Formula & Symmetry & Method & Result \\
\hline
SrCdGa3 & I-4m2 & r²SCAN & ε2 at 3 eV excluding the intraband (Drude) term 17; ε2 at 5 eV excluding the intraband (Drude) term 4.9 \\
CaIn3Sn & Cmcm & r²SCAN & ε2 at 0.5 eV excluding the intraband (Drude) term 118; ε2 at 0.75 eV excluding the intraband (Drude) term 71; ε2 at 1 eV excluding the intraband (Drude) term 59; ε2 at 1.25 eV excluding the intraband (Drude) term 40; ε2 at 1.5 eV excluding the intraband (Drude) term 36; ε2 at 2 eV excluding the intraband (Drude) term 29 \\
SmNiGa2 & Cmmm & r²SCAN & ε2 at 0.5 eV excluding the intraband (Drude) term 36; ε2 at 0.75 eV excluding the intraband (Drude) term 30; ε2 at 1 eV excluding the intraband (Drude) term 24; ε2 at 1.25 eV excluding the intraband (Drude) term 22; ε2 at 1.5 eV excluding the intraband (Drude) term 18; ε2 at 2 eV excluding the intraband (Drude) term 12 \\
Mg3Rh4Sn4 & Immm & r²SCAN & ε2 at 3 eV excluding the intraband (Drude) term 12; ε2 at 5 eV excluding the intraband (Drude) term 9.3 \\
LaMnCuC & P4/nmm & r²SCAN & ε2 at 0.5 eV excluding the intraband (Drude) term 42; ε2 at 0.75 eV excluding the intraband (Drude) term 39; ε2 at 1 eV excluding the intraband (Drude) term 34; ε2 at 1.25 eV excluding the intraband (Drude) term 32; ε2 at 1.5 eV excluding the intraband (Drude) term 26; ε2 at 2 eV excluding the intraband (Drude) term 17 \\
CaY2InN & P4/mmm & r²SCAN & ε2 at 3 eV excluding the intraband (Drude) term 13; ε2 at 5 eV excluding the intraband (Drude) term 6.8 \\
NaSrPd4 & F-43m & r²SCAN & ε2 at 3 eV excluding the intraband (Drude) term 7.4; ε2 at 5 eV excluding the intraband (Drude) term 3.8 \\
Y6Mg5Zn & Cmmm & r²SCAN & ε2 at 0.5 eV excluding the intraband (Drude) term 29; ε2 at 0.75 eV excluding the intraband (Drude) term 20; ε2 at 1 eV excluding the intraband (Drude) term 17; ε2 at 1.25 eV excluding the intraband (Drude) term 18; ε2 at 1.5 eV excluding the intraband (Drude) term 21; ε2 at 2 eV excluding the intraband (Drude) term 17 \\
SrCoZn2Ga & P4/mmm & r²SCAN & ε2 at 3 eV excluding the intraband (Drude) term 17; ε2 at 5 eV excluding the intraband (Drude) term 6.1 \\
Mg5Au3 & I4/mcm & r²SCAN & ε2 at 0.5 eV excluding the intraband (Drude) term 116; ε2 at 0.75 eV excluding the intraband (Drude) term 88; ε2 at 1 eV excluding the intraband (Drude) term 59; ε2 at 1.25 eV excluding the intraband (Drude) term 54; ε2 at 1.5 eV excluding the intraband (Drude) term 38; ε2 at 2 eV excluding the intraband (Drude) term 17 \\
CaPtBi & Pnma & r²SCAN & ε2 at 3 eV excluding the intraband (Drude) term 14; ε2 at 5 eV excluding the intraband (Drude) term 6.4 \\
SrRu2C2 & Fddd & r²SCAN & ε2 at 0.5 eV excluding the intraband (Drude) term 25; ε2 at 0.75 eV excluding the intraband (Drude) term 25; ε2 at 1 eV excluding the intraband (Drude) term 13; ε2 at 1.25 eV excluding the intraband (Drude) term 17; ε2 at 1.5 eV excluding the intraband (Drude) term 15; ε2 at 2 eV excluding the intraband (Drude) term 19 \\
MgRhPtSn & I-4m2 & r²SCAN & ε2 at 3 eV excluding the intraband (Drude) term 13; ε2 at 5 eV excluding the intraband (Drude) term 8.0 \\
Nb5Rh6Pd & Immm & r²SCAN & ε2 at 3 eV excluding the intraband (Drude) term 24; ε2 at 5 eV excluding the intraband (Drude) term 11 \\
YGa2Sn & P4/mmm & r²SCAN & ε2 at 3 eV excluding the intraband (Drude) term 13; ε2 at 5 eV excluding the intraband (Drude) term 6.9 \\
YCu2 & P6/mmm & r²SCAN & ε2 at 0.5 eV excluding the intraband (Drude) term 82; ε2 at 0.75 eV excluding the intraband (Drude) term 61; ε2 at 1 eV excluding the intraband (Drude) term 41; ε2 at 1.25 eV excluding the intraband (Drude) term 28; ε2 at 1.5 eV excluding the intraband (Drude) term 19; ε2 at 2 eV excluding the intraband (Drude) term 7.2 \\
V4CH3 & R-3m & r²SCAN & ε2 at 3 eV excluding the intraband (Drude) term 18; ε2 at 5 eV excluding the intraband (Drude) term 7.1 \\
Sn4S5 & I4/m & r2SCAN+rVV10 & ε2 at 0.5 eV excluding the intraband (Drude) term 28; ε2 at 0.75 eV excluding the intraband (Drude) term 16; ε2 at 1 eV excluding the intraband (Drude) term 10; ε2 at 1.25 eV excluding the intraband (Drude) term 4.8; ε2 at 1.5 eV excluding the intraband (Drude) term 3.6; ε2 at 2 eV excluding the intraband (Drude) term 4.9 \\
D019 ZrNi3 & - & r²SCAN & ε2 at 3 eV excluding the intraband (Drude) term 19; ε2 at 5 eV excluding the intraband (Drude) term 8.8 \\
LaZnSb & P3m1 & r2SCAN+rVV10 & ε2 at 0.5 eV excluding the intraband (Drude) term 14; ε2 at 0.75 eV excluding the intraband (Drude) term 14; ε2 at 1 eV excluding the intraband (Drude) term 18; ε2 at 1.25 eV excluding the intraband (Drude) term 33; ε2 at 1.5 eV excluding the intraband (Drude) term 25; ε2 at 2 eV excluding the intraband (Drude) term 17 \\
ordered BaMg0.5Zn2.5 & P1 & r²SCAN & ε2 at 3 eV excluding the intraband (Drude) term 11; ε2 at 5 eV excluding the intraband (Drude) term 3.2 \\
CaPd2AsP & I4/mmm & r²SCAN & ε2 at 3 eV excluding the intraband (Drude) term 7.5; ε2 at 5 eV excluding the intraband (Drude) term 7.6 \\
Zr2NbAl & Cmcm & r²SCAN & ε2 at 3 eV excluding the intraband (Drude) term 20; ε2 at 5 eV excluding the intraband (Drude) term 8.3 \\
La2Pt9Al & Cmmm & r²SCAN & ε2 at 0.5 eV excluding the intraband (Drude) term 67; ε2 at 0.75 eV excluding the intraband (Drude) term 49; ε2 at 1 eV excluding the intraband (Drude) term 43; ε2 at 1.25 eV excluding the intraband (Drude) term 39; ε2 at 1.5 eV excluding the intraband (Drude) term 35; ε2 at 2 eV excluding the intraband (Drude) term 27 \\